At the r2SCAN+U level, KCuPO4 (Cmce) shows a Cu quadrupolar coupling constant C_Q (absolute value) of 44.2 MHz, a highest Cu NQR frequency of 22.7 MHz, a zz component of the P electric-field-gradient tensor in its principal axis system of -3.90 ×10²¹ V/m² and an asymmetry parameter of the electric field gradient at P of 0.64.

At the r2SCAN+U level, Cr(BF4)2 (C2/c) shows a B quadrupolar coupling constant C_Q (absolute value) of 0.734 MHz and a highest B NQR frequency of 0.396 MHz.

According to DFT-r2SCAN, CaLa3Mg2 (P4/mmm) has a Mg quadrupolar coupling constant C_Q (absolute value) of 0.421 MHz and a highest Mg NQR frequency of 0.126 MHz.

At the DFT-r2SCAN level, CsLi3(NO3)4 (R32) shows a Li quadrupolar coupling constant C_Q (absolute value) of 0.058 MHz and a highest Li NQR frequency of 0.029 MHz.

At the DFT-r2SCAN level, InOF (Pbcm) shows an O quadrupolar coupling constant C_Q (absolute value) of 0.953 MHz, a highest O NQR frequency of 0.256 MHz, a zz component of the F electric-field-gradient tensor in its principal axis system of 10.1 ×10²¹ V/m² and an asymmetry parameter of the electric field gradient at F of 0.02.

At the DFT-r2SCAN level, Ti2NbPd8 (C2/m) shows a Nb quadrupolar coupling constant C_Q (absolute value) of 22.0 MHz and a highest Nb NQR frequency of 3.52 MHz.

According to DFT-r2SCAN, Ir2InB2 (Fddd) has a B quadrupolar coupling constant C_Q (absolute value) of 2.07 MHz and a highest B NQR frequency of 1.14 MHz.

At the r2SCAN+rVV10 level, BaLaAs2Se6 (P21/c) shows a La quadrupolar coupling constant C_Q (absolute value) of 32.2 MHz and a highest La NQR frequency of 6.33 MHz.

According to DFT-r2SCAN, TiVGe (I4/mmm) has a V quadrupolar coupling constant C_Q (absolute value) of 1.78 MHz, a highest V NQR frequency of 0.382 MHz, a zz component of the Ge electric-field-gradient tensor in its principal axis system of -1.80 ×10²¹ V/m², an asymmetry parameter of the electric field gradient at Ge of 0.00, a Ge quadrupolar coupling constant C_Q (absolute value) of 8.53 MHz and a highest Ge NQR frequency of 1.42 MHz.

According to r2SCAN+rVV10, MgMnSb2S4Br2 (C2/m) has a Mn quadrupolar coupling constant C_Q (absolute value) of 25.5 MHz, a highest Mn NQR frequency of 7.61 MHz, a zz component of the Sb electric-field-gradient tensor in its principal axis system of -20.9 ×10²¹ V/m², an asymmetry parameter of the electric field gradient at Sb of 0.09, a Sb quadrupolar coupling constant C_Q (absolute value) of 275 MHz and a highest Sb NQR frequency of 82.2 MHz.

At the DFT-r2SCAN level, Ni8SbAs2 (C2/m) shows an As quadrupolar coupling constant C_Q (absolute value) of 74.5 MHz and a highest As NQR frequency of 39.4 MHz.

At the DFT-r2SCAN level, CaMn4Ge6 (I-42m) shows a Mn quadrupolar coupling constant C_Q (absolute value) of 42.0 MHz and a highest Mn NQR frequency of 11.7 MHz.

According to DFT-r2SCAN, Ca2ScPt2 (C2/c) has a Sc quadrupolar coupling constant C_Q (absolute value) of 26.8 MHz and a highest Sc NQR frequency of 5.36 MHz.

At the DFT-r2SCAN level, Ba2SrWO6 (R-3) shows an O quadrupolar coupling constant C_Q (absolute value) of 0.453 MHz and a highest O NQR frequency of 0.124 MHz.

At the DFT-r2SCAN level, LaCrAs2 (R-3m) shows a Cr quadrupolar coupling constant C_Q (absolute value) of 4.27 MHz, a highest Cr NQR frequency of 2.14 MHz, a zz component of the As electric-field-gradient tensor in its principal axis system of 1.26 ×10²¹ V/m², an asymmetry parameter of the electric field gradient at As of 0.00, an As quadrupolar coupling constant C_Q (absolute value) of 9.49 MHz and a highest As NQR frequency of 4.74 MHz.

According to DFT-r2SCAN, YBiMoO6 (P-31c) has an O quadrupolar coupling constant C_Q (absolute value) of 2.38 MHz and a highest O NQR frequency of 0.705 MHz.

At the DFT-r2SCAN level, HfZn2Ga (P4/mmm) shows a Zn quadrupolar coupling constant C_Q (absolute value) of 14.6 MHz, a highest Zn NQR frequency of 4.36 MHz, a zz component of the Ga electric-field-gradient tensor in its principal axis system of 10.2 ×10²¹ V/m², an asymmetry parameter of the electric field gradient at Ga of 0.00, a Ga quadrupolar coupling constant C_Q (absolute value) of 42.0 MHz and a highest Ga NQR frequency of 21.0 MHz.

According to DFT-r2SCAN, Mg2TiRh2 (Cmmm) has a Ti quadrupolar coupling constant C_Q (absolute value) of 7.00 MHz, a highest Ti NQR frequency of 1.49 MHz, a zz component of the Rh electric-field-gradient tensor in its principal axis system of -2.89 ×10²¹ V/m² and an asymmetry parameter of the electric field gradient at Rh of 0.29.

According to DFT-r2SCAN, Ca2MgAu7 (P-4m2) has a Mg quadrupolar coupling constant C_Q (absolute value) of 3.63 MHz and a highest Mg NQR frequency of 1.09 MHz.

According to r2SCAN+U, KNa2FeO3 (Pnma) has a Na quadrupolar coupling constant C_Q (absolute value) of 3.06 MHz, a highest Na NQR frequency of 1.59 MHz, a zz component of the Fe electric-field-gradient tensor in its principal axis system of -6.89 ×10²¹ V/m² and an asymmetry parameter of the electric field gradient at Fe of 0.10.

According to DFT-r2SCAN, Sr2Pt6GeP (Pmmn) has a Ge quadrupolar coupling constant C_Q (absolute value) of 25.2 MHz, a highest Ge NQR frequency of 4.19 MHz, a zz component of the P electric-field-gradient tensor in its principal axis system of -1.38 ×10²¹ V/m² and an asymmetry parameter of the electric field gradient at P of 0.07.

According to DFT-r2SCAN, NiSbF (Pmn21) has a Sb quadrupolar coupling constant C_Q (absolute value) of 433 MHz, a highest Sb NQR frequency of 126 MHz, a zz component of the F electric-field-gradient tensor in its principal axis system of -9.09 ×10²¹ V/m² and an asymmetry parameter of the electric field gradient at F of 0.32.

At the r2SCAN+rVV10 level, BaAuScTe2Se (Cmcm) shows a Sc quadrupolar coupling constant C_Q (absolute value) of 9.26 MHz, a highest Sc NQR frequency of 1.95 MHz, a zz component of the Te electric-field-gradient tensor in its principal axis system of 20.2 ×10²¹ V/m², an asymmetry parameter of the electric field gradient at Te of 0.27, a zz component of the Se electric-field-gradient tensor in its principal axis system of -7.74 ×10²¹ V/m² and an asymmetry parameter of the electric field gradient at Se of 0.96.

At the DFT-r2SCAN level, Ca2ScIr4Ge3 (P-4m2) shows a Sc quadrupolar coupling constant C_Q (absolute value) of 5.36 MHz and a highest Sc NQR frequency of 1.15 MHz.

According to DFT-r2SCAN, ScMnRh6 (P4/mmm) has a Mn quadrupolar coupling constant C_Q (absolute value) of 2.43 MHz and a highest Mn NQR frequency of 0.730 MHz.

According to DFT-r2SCAN, ZnIrSbO6 (P42nm) has a Sb quadrupolar coupling constant C_Q (absolute value) of 105 MHz and a highest Sb NQR frequency of 30.6 MHz.

According to r2SCAN+rVV10, BiClF2 (Cmcm) has a Cl quadrupolar coupling constant C_Q (absolute value) of 22.5 MHz, a highest Cl NQR frequency of 11.9 MHz, a zz component of the F electric-field-gradient tensor in its principal axis system of -5.61 ×10²¹ V/m² and an asymmetry parameter of the electric field gradient at F of 0.28.

At the r2SCAN+rVV10 level, RbInPo2 (I4/mcm) shows an In quadrupolar coupling constant C_Q (absolute value) of 31.0 MHz, a highest In NQR frequency of 5.17 MHz, a zz component of the Po electric-field-gradient tensor in its principal axis system of -87.9 ×10²¹ V/m² and an asymmetry parameter of the electric field gradient at Po of 0.27.

According to DFT-r2SCAN, MgTiIrPt (I-4m2) has a Ti quadrupolar coupling constant C_Q (absolute value) of 3.53 MHz and a highest Ti NQR frequency of 0.757 MHz.

At the DFT-r2SCAN level, Ca3Mn4Si4 (I-43m) shows a Mn quadrupolar coupling constant C_Q (absolute value) of 28.6 MHz, a highest Mn NQR frequency of 7.68 MHz, a zz component of the Si electric-field-gradient tensor in its principal axis system of -3.56 ×10²¹ V/m² and an asymmetry parameter of the electric field gradient at Si of 0.36.

At the DFT-r2SCAN level, MgCd2ZnO4 (Imma) shows a Zn quadrupolar coupling constant C_Q (absolute value) of 5.28 MHz and a highest Zn NQR frequency of 1.56 MHz.

According to DFT-r2SCAN, Zr6CuBi2 (P-62m) has a Bi quadrupolar coupling constant C_Q (absolute value) of 80.1 MHz and a highest Bi NQR frequency of 13.4 MHz.